Computed values

We ran r2SCAN+rVV10 on tetrakis(dimethylamido)hafnium adsorbed on a full inhibitor layer of aniline (bound by aniline → aniline*; 1.3 per nm²), less one molecule per cell, on clean Ir(111) surface (in-plane cell area 1.59 nm²) and found that its nearest-neighbor distance from the molecule's Hf to surface Ir is 2.84 Å, its Δz of the precursor's Hf from the undisturbed layer's top heavy atom, positive above it is 0.3 Å and its Bader charge of the adsorbate is 0.36 e.